Calculated properties

- Si(110) with adsorbed H covering the rest of the surface, band of the Si-H stretch of SiH2 bonded to two Si (2 modes per cell) at the reacting site after the step Si2H6(g) → Si2H5* + H* (at two bonded surface atoms (bare Si and bare Si)), cell area 1.3 nm²: rev-vdW-DF2 (remark: the product may have lower forms) average length of the bonds undergoing the stretching vibration 1.505 angstrom
- cleavage of iodine from surface-bound SiI2, with SiI and I both staying adsorbed, on NbSi2(10-12) terminated by silicon: harmonic transition-state theory on optB88-vdW//rev-vdW-DF2 (remark: the same calculation in rev-vdW-DF2 missed its lab check on barriers) log10 of the reaction probability per gas-surface collision at 300 °C 0.0
- bare anatase TiO2 (101) slab, etch step *OH + *OH → *O + H2O(g) (H2O forming from OH and a neighbouring OH; once the site has reacted with 2 HF), 1.16 nm² surface cell: RPBE//r²SCAN+rVV10 (remark: not checked against measurements; the initial surface may have a lower form) activation energy 0.70 eV, backward barrier from the adsorbed product state 0.39 eV
- α-quartz SiO2 in P3221, Ga on Si's site, charge -1, atom: Si with 4 O at 1.58 to 1.63 Å, 3.1 Å from the defect: r²SCAN ΔSCF (remark: such values missed their lab check; the frozen core may make Si's shifts 10 to 20% too large) ΔE_B(Si 2p) relative to the perfect crystal -1.38 eV, initial-state component of the silicon 2p XPS chemical shift, referenced to the defect-free host -1.32 eV, ΔE_B(Si 2p) due to final-state effects (vs. the pristine host) -0.06 eV
- gas-phase dissociative electron attachment e⁻ + As(OMe)3 → As(OMe)2 + OCH3⁻: PBE0-D3(BJ)//ωB97X-D3(BJ) (remark: not checked against measurements) E_th (thermochemical, 0 K) 1.74 eV
- β-trisilicon tetranitride, substitutional arsenic on the nitrogen site, N site with Si coordination number 3 and average bond distance 1.74 Å, supercell moment 0 μB for charge 0, 1 μB for charge -1: r2SCAN meta-GGA (remark: one charge is never the lowest (negative U); such values missed their lab check) ΔE_rel at q = 0, initial geometry q = -1 1.86 eV, dimensionless Huang–Rhys coupling constant S for the defect relaxing in charge state 0 from its charge -1 geometry 39, ħω_eff, charge state q = 0, along the 0/-1 configuration coordinate 45 meV, ħω_eff, charge state q = -1, along the 0/-1 configuration coordinate 45 meV, luminescence band width at 0 K for capture of a hole by the defect with charge -1 0.73 eV
- gaseous Ru(C4H6)(CO)2⁻, doublet, anion of: (butadiene)dicarbonylruthenium: ωB97X-D3(BJ) charge on the Ru atom from Hirshfeld population analysis (HPA) 0.17 e, Hirshfeld charge on the butadiene ligand -0.59 e, Hirshfeld charge on each CO ligand -0.30 e, Hirshfeld spin population on the Ru atom 0.58, Hirshfeld spin population on the butadiene ligand 0.16, Hirshfeld spin population on each CO ligand 0.13
- the gas-phase dissociation Co(CO)2(NO)(N2) → Co(CO)2(N2) + NO: r²SCAN-D4//ωB97X-D3(BJ) (remark: not checked against measurements) bond strength (BDE, 0 K) 2.39 eV
- amorphous phase of In-Ga-Zn-O with 1:3:6 cation stoichiometry, In atom (neighbours O at 2.08, 2.10, 2.19, 2.23, 2.25 and 2.30 Å; nearest metal Ga at 3.02 Å; 5.0 Å from the defect) at an O vacancy (charge +1; the missing O was bonded to 1 Ga and 2 Zn; nearest metals Zn at 1.7 Å, Ga at 1.7 Å, Zn at 2.3 Å, Zn at 2.6 Å and Ga at 3.3 Å): HSE06 on r²SCAN geometries (remark: a learned potential made the glass; this form is never the stable one in HSE06) site-projected s spin magnetisation (PAW sphere) 0.001 electrons, on-site p spin magnetisation within the PAW radius 0.001 electrons, local d spin magnetization in the PAW sphere 0.000 electrons
- SiO2-on-Si3N4 structure, O atom (bonded to 2 Si at 1.63 to 1.66 Å with an angle of 121°; 1.0 Å into the amorphous Si3N4 from the interface) in a stack: PBEsol ΔSCF on HSE06 geometries (remark: atoms' shifts narrowly missed their lab check; one small model of the interface; includes this model's interface dipole) O 1s BE shift (reference: mean peak position inside the amorphous SiO2 film) -0.61 eV, initial-state component of the oxygen 1s chemical shift from the mean peak position inside the amorphous SiO2 0.06 eV, final-state contribution to the O 1s core-level shift relative to the mean line inside the amorphous SiO2 -0.67 eV
- C2/m β-Ga2O3 with 4.17% Ti-for-Ga substitution (1.6×10²¹ dopants per cm³), periodic array of neutral dopants, site beside 6 O, at the undoped r2SCAN lattice, site symmetry m: r2SCAN meta-GGA (remark: not checked against measurements) interatomic distance from Ti averaged over its first nearest neighbors (1NN) 2.043 angstrom, length of the shortest bond to titanium 1.951 angstrom, largest first-shell Ti–neighbor separation 2.134 angstrom, deviation of the titanium position from the ideal site 0.02 angstrom, mag. moment/dopant 0.93 μB, mean radius R_1 of the replaced atom's first coordination shell in the dopant-free host 1.998 angstrom
- aluminium antimonide (AlSb), substitutional hydrogen on the antimony site, charge state -2, off-site H (interstitial–vacancy-like), free-carrier scattering neglected, defect concentration 1×10²⁰ cm⁻³, 300 K, RTA: HSE06 (partly with r²SCAN force constants) + T-matrix and Boltzmann transport (remark: the same calculation in r2SCAN missed its lab check on dopants that give free carriers; the defect's scattering is probably a little low; from a small supercell, whose images affect the defect strongly; rough, as an atom is too loosely held to be harmonic) phonon frequency at 50% cumulative lattice thermal conductivity 2.1 THz, phonon mean free path at 50% cumulative thermal conductivity 18 nm